Computed values

vacancy-compensated Hf-doped Al0.75Sc0.25N in the layered hexagonal phase, kept flat, with 6.25% Hf and 2.08% vacancies per cation site, epitaxially strained to the (0001) plane of the wurtzite phase at +2% biaxial strain, single Al32Sc12Hf3N48 SQS by r2SCAN (remark: not checked against measurements) → energy relative to the wz film 107.7 meV per formula unit
layered hexagonal (held flat) AlN with Ca on 8.33% of the cation sites and Hf on 8.33% of the cation sites, clamped to the wurtzite phase's (0001) plane at +2% biaxial strain, one quasi-random Al40Ca4Hf4N48 cell by LDA (remark: not checked against measurements) → energy relative to the wz film 195.9 meV per formula unit